DFT results

formula & case & functional & remark & log₁₀ of the forward reaction rate (s⁻¹) including zero-point energy at 125 °C & log₁₀ of the forward reaction rate (s⁻¹) including zero-point energy at 400 °C \\
\hline
near-interface Si dangling bond with two C and one N back-bonds at nitrided SiO$_2$ on 4H-SiC(11$\bar{2}$0) & 0.6 Å into the 4H-SiC from interface 1, total charge 0, reaction: Si• + HF → Si-F + H & HSE06 + transition-state theory with a kT/h prefactor & one path at one site in one model; not checked against measurements & 4.6 & 8.2 \\